Computed values

1. OsSi [Pm3̄m], free-standing 0.44 nm thick (100) film, 3 atomic layers, Si-terminated on both sides, T = 300 K, transport along [010], projected onto atomic spheres: r2SCAN meta-GGA G_layer/G_total (ballistic, layer 1 from the top, Si) 25.6 %, G_layer/G_total (ballistic, layer 2 from the top, Os) 48.9 %
2. RhSi [P2₁3], free-standing 1.3 nm diameter [111] nanowire, 84 atoms per unit cell, composition Rh₄₂Si₄₂, T = 300 K, transport along the wire axis, projected onto atomic spheres: r2SCAN meta-GGA (remark: partly reconstructed from the ideal cut) fraction of the ballistic conductance carried by undercoordinated atoms 69.0 %
3. NbAs [I4₁md], free-standing 2.95 nm thick (001) film, ordered adsorption of 8.3 O atoms per nm² on the top Nb face of an asymmetrically terminated film 20 atomic layers thick, current flow at 300 K along the in-plane <100> direction that conducts less, from projections on atom-centered spheres: r2SCAN meta-GGA G_layer/G_total (ballistic, layer 18 from the top, As) 1.7 %, G_layer/G_total (ballistic, layer 19 from the top, Nb) 10.3 %, G_layer/G_total (ballistic, layer 20 from the top, As) 9.4 %
4. Nb₃Al [Pm3̄n], free-standing 1.02 nm diameter [100] nanowire, 24 atoms per unit cell, composition Al₆Nb₁₈, T = 300 K, transport along the wire axis, projected onto atomic spheres: r2SCAN meta-GGA (remark: magnetic here, unlike the bulk, perhaps spuriously) fraction of the ballistic conductance carried by undercoordinated atoms 87.0 %
5. ZrSi₂ [Cmcm], free-standing 1.19 nm thick (110) film, [001] transport at 300 K, 20-atomic-layer slab with two Si-terminated surfaces, each cleaved 0.37 Å above the underlying Si layer, from projections onto atom-centered spheres: r2SCAN meta-GGA G_layer/G_total (ballistic, layer 7 from the top, Si) 1.6 %, G_layer/G_total (ballistic, layer 8 from the top, Si) 1.1 %, G_layer/G_total (ballistic, layer 9 from the top, Si) 2.5 %, G_layer/G_total (ballistic, layer 10 from the top, Zr) 6.6 %
6. TaAs [I4₁md], free-standing 2.34 nm thick (001) film, 16-atomic-layer slab with different top and bottom surfaces, top terminated by Ta, at 300 K, in-plane transport along the less conducting <100> direction, site-projected within atomic spheres: r2SCAN meta-GGA (remark: a lower magnetic state may have been missed; the relaxation wasn't fully converged; magnetic here, unlike the bulk, perhaps spuriously) G_layer/G_total (ballistic, layer 13 from the top, Ta) 6.9 %, G_layer/G_total (ballistic, layer 14 from the top, As) 1.9 %, G_layer/G_total (ballistic, layer 15 from the top, Ta) 8.0 %, G_layer/G_total (ballistic, layer 16 from the top, As) 10.1 %
7. TiN [Fm3̄m], free-standing 1.58 nm diameter [110] nanowire, 62 atoms per unit cell, composition Ti₃₁N₃₁, T = 300 K, transport along the wire axis, projected onto atomic spheres: r2SCAN meta-GGA (remark: magnetic here, unlike the bulk, perhaps spuriously) fraction of the ballistic conductance carried by undercoordinated atoms 45.0 %
8. Pt₂Al₃ [P3̄m1], free-standing 0.21 nm thick (01-12) film, decomposed using atomic-sphere projections, conduction along [21̄1̄0] at 300 K, film of 3 atomic planes: r2SCAN meta-GGA G_layer/G_total (ballistic, layer 1 from the top, Al) 9.7 %, fraction of the ballistic conductance carried by layer 2 from the top (Al/Pt) 80.7 %
9. Ag [Fm3̄m], free-standing 0.71 nm thick (111) film, slab of 3 atomic layers, ordered O adlayer (6.9 atoms/nm²) on the top surface, 300 K, transport along [101̄], projected onto atomic spheres: r2SCAN meta-GGA (remark: magnetic here, unlike the bulk, perhaps spuriously) ballistic conductance fraction on the O adatoms 13.3 %, fraction of the ballistic conductance carried by layer 1 from the top 23.0 %, fraction of the ballistic conductance carried by layer 2 from the top 31.5 %, fraction of the ballistic conductance carried by layer 3 from the top 32.2 %
10. Ta₂Si [I4/mcm], free-standing 1.76 nm thick (101) film, atomic layers: 27, termination: Ta on Si (both surfaces), as-cut outer layer spacing: 0.34 Å, temperature: 300 K, current direction: [11̄1̄], projection: atomic spheres: r2SCAN meta-GGA G_layer/G_total (ballistic, layer 7 from the top, Ta) 5.5 %, G_layer/G_total (ballistic, layer 8 from the top, Si) 0.2 %, G_layer/G_total (ballistic, layer 9 from the top, Ta) 4.3 %, G_layer/G_total (ballistic, layer 10 from the top, Ta) 3.8 %, G_layer/G_total (ballistic, layer 11 from the top, Si) 0.2 %, G_layer/G_total (ballistic, layer 12 from the top, Ta) 4.3 %
11. TaSi₂ [P6₂22], free-standing 1.75 nm thick (0001) film, decomposed using atomic-sphere projections, conduction along [112̄0] at 300 K, film of 8 atomic planes: r2SCAN meta-GGA fraction of the ballistic conductance carried by layer 1 from the top (Ta/Si) 24.5 %, fraction of the ballistic conductance carried by layer 2 from the top (Ta/Si) 12.4 %, fraction of the ballistic conductance carried by layer 3 from the top (Ta/Si) 8.2 %, fraction of the ballistic conductance carried by layer 4 from the top (Ta/Si) 5.7 %, fraction of the ballistic conductance carried by layer 5 from the top (Ta/Si) 7.9 %, fraction of the ballistic conductance carried by layer 6 from the top (Ta/Si) 7.5 %
12. Re [P63/mmc], free-standing 1.25 nm diameter [0001] nanowire, 37 atoms per repeat, 300 K, current along the wire, by projection on atomic spheres: r2SCAN meta-GGA fraction of the ballistic conductance carried by undercoordinated atoms 71.0 %
13. MoSi₂ [I4/mmm], free-standing 2.94 nm thick (110) film, slab of 13 atomic layers, ordered O adlayer (5.6 atoms/nm²) on the top surface, 300 K, transport along [11̄1̄], projected onto atomic spheres: r2SCAN meta-GGA fraction of the ballistic conductance carried by layer 6 from the top (Mo/Si) 3.8 %, fraction of the ballistic conductance carried by layer 7 from the top (Mo/Si) 3.7 %, fraction of the ballistic conductance carried by layer 8 from the top (Mo/Si) 3.9 %, fraction of the ballistic conductance carried by layer 9 from the top (Mo/Si) 4.2 %, fraction of the ballistic conductance carried by layer 10 from the top (Mo/Si) 4.7 %, fraction of the ballistic conductance carried by layer 11 from the top (Mo/Si) 5.2 %
14. Al₃Ti [I4/mmm], free-standing 3.21 nm thick (001) film, D0_22, 15-layer slab with Al termination on both sides, T = 300 K, transport along [010], atomic-sphere projection: r2SCAN meta-GGA G_layer/G_total (ballistic, layer 7 from the top, Al) 1.6 %, fraction of the ballistic conductance carried by layer 8 from the top (Al/Ti) 14.7 %
15. MoP [P6̄m2], free-standing 3.02 nm thick (0001) film, 19-atomic-layer slab, Mo termination on both surfaces, ordered O overlayer adsorbed on the upper one at a coverage of 5.5 atoms/nm², 300 K, current ∥ [112̄0], atomic-sphere projection: r2SCAN meta-GGA G_layer/G_total (ballistic, layer 12 from the top, P) 0.5 %, G_layer/G_total (ballistic, layer 13 from the top, Mo) 8.5 %, G_layer/G_total (ballistic, layer 14 from the top, P) 0.5 %, G_layer/G_total (ballistic, layer 15 from the top, Mo) 8.9 %, G_layer/G_total (ballistic, layer 16 from the top, P) 0.5 %, G_layer/G_total (ballistic, layer 17 from the top, Mo) 12.0 %
16. Cu2Al3 [P-3m1], free-standing 1.84 nm thick (10-10) film, 16 atomic layers, both faces Al-terminated, 300 K, current along [1-210], by projection on atomic spheres: r2SCAN meta-GGA G_layer/G_total (ballistic, layer 1 from the top, Al) 5.5 %, fraction of the ballistic conductance carried by layer 2 from the top (Al/Cu) 10.3 %, fraction of the ballistic conductance carried by layer 3 from the top (Al/Cu) 8.4 %, G_layer/G_total (ballistic, layer 4 from the top, Al) 2.5 %, fraction of the ballistic conductance carried by layer 5 from the top (Al/Cu) 7.1 %, fraction of the ballistic conductance carried by layer 6 from the top (Al/Cu) 7.6 %
17. IrSi [Pnma], free-standing 0.83 nm thick (101) film, atomic layers: 12, termination: Ir on Si (both surfaces), as-cut outer layer spacing: 0.21 Å, temperature: 300 K, current direction: [010], projection: atomic spheres: r2SCAN meta-GGA (remark: magnetic here, unlike the bulk, perhaps spuriously; functionals differ widely on its moments) G_layer/G_total (ballistic, layer 1 from the top, Ir) 17.8 %, G_layer/G_total (ballistic, layer 2 from the top, Si) 2.1 %, G_layer/G_total (ballistic, layer 3 from the top, Si) 1.8 %, G_layer/G_total (ballistic, layer 4 from the top, Si) 1.0 %, G_layer/G_total (ballistic, layer 5 from the top, Si) 1.4 %, G_layer/G_total (ballistic, layer 6 from the top, Ir) 26.0 %
18. Pt2Si [I4/mmm], free-standing 1.89 nm thick (001) film, 13 atomic layers, both faces Si-terminated, 300 K, current along [010], by projection on atomic spheres: r2SCAN meta-GGA G_layer/G_total (ballistic, layer 1 from the top, Si) 4.7 %, G_layer/G_total (ballistic, layer 2 from the top, Pt) 14.6 %, G_layer/G_total (ballistic, layer 3 from the top, Si) 1.2 %, G_layer/G_total (ballistic, layer 4 from the top, Pt) 13.9 %, G_layer/G_total (ballistic, layer 5 from the top, Si) 1.6 %, G_layer/G_total (ballistic, layer 6 from the top, Pt) 13.4 %
19. W₂N [I4₁/amd], free-standing 0.39 nm thick (001) film, 6 atomic layers, W-terminated on both faces with the cut 0.14 Å above the next N layer, 300 K, current along the more conductive in-plane <100> axis, projected onto atomic spheres: r2SCAN meta-GGA G_layer/G_total (ballistic, layer 1 from the top, W) 33.0 %, G_layer/G_total (ballistic, layer 2 from the top, N) 2.9 %, G_layer/G_total (ballistic, layer 3 from the top, W) 14.1 %
20. Al₃Zr [I4/mmm], free-standing 0.71 nm thick (110) film, D023 structure, 5 atomic layers, both faces Al-terminated, 300 K, current along [1-10], by projection on atomic spheres: r2SCAN meta-GGA G_layer/G_total (ballistic, layer 1 from the top, Al) 9.2 %, fraction of the ballistic conductance carried by layer 2 from the top (Al/Zr) 37.6 %, G_layer/G_total (ballistic, layer 3 from the top, Al) 6.4 %
21. TiSi₂ [Cmcm], free-standing 0.78 nm diameter [100] nanowire, 12 atoms per unit cell, composition Ti₄Si₈, T = 300 K, transport along the wire axis, projected onto atomic spheres: r2SCAN meta-GGA (remark: magnetic here, unlike the bulk, perhaps spuriously) fraction of the ballistic conductance carried by undercoordinated atoms 97.0 %
22. Ni [Fm3̄m], free-standing 2.94 nm thick (100) film, decomposed using atomic-sphere projections, conduction along [011] at 300 K, film of 17 atomic planes: GGA-PBEsol fraction of the ballistic conductance carried by layer 1 from the top 5.7 %, fraction of the ballistic conductance carried by layer 2 from the top 5.6 %, fraction of the ballistic conductance carried by layer 3 from the top 5.7 %, fraction of the ballistic conductance carried by layer 4 from the top 6.1 %, fraction of the ballistic conductance carried by layer 5 from the top 6.0 %, fraction of the ballistic conductance carried by layer 6 from the top 5.9 %
23. Pt [Fm3̄m], free-standing 0.68 nm thick (111) film, slab of 3 atomic layers, ordered F adlayer (7.5 atoms/nm²) on the top surface, 300 K, transport along [101̄], projected onto atomic spheres: GGA-PBEsol ballistic conductance fraction on the F adatoms 1.4 %, fraction of the ballistic conductance carried by layer 1 from the top 31.1 %, fraction of the ballistic conductance carried by layer 2 from the top 36.5 %, fraction of the ballistic conductance carried by layer 3 from the top 30.9 %